First-principles data

tetragonal ZnRhTi in P4mm by r2SCAN => intrinsic resistivity at 300 K 55.2 μΩ-cm
trigonal Zr3S2Se4 in P-3m1 by GFN1-xTB (tight binding) (remark: doubtful: it relaxed to a cell whose proportions differ from the given one's by over 8%) => average volume per atom 23.5 Å3/atom